DFT results

Q: What does DFT-r2SCAN give for orthorhombic Zr2GeN4 (Cmce)?
A: The ΔEf is -1.24 eV per atom.

Q: What does r2SCAN+rVV10 give for BP3O6N2 (C2)?
A: The ΔEf is -1.90 eV per atom.

Q: What does r2SCAN+rVV10 give for tetragonal AgHg2GaTe4 (silver mercury gallium telluride) (I-42m)?
A: The volumetric mass density is 6.98 g/cc, the decomposition energy (negative if stable) is 3 meV/atom and the cohesive energy (E_coh) is 2.44 eV per atom.

Task: estimate the DFT-r2SCAN result for tetragonal Fe2Ga2Ge3 (iron gallium germanide) (P-4m2).
Answer: ΔEf 0.00 eV per atom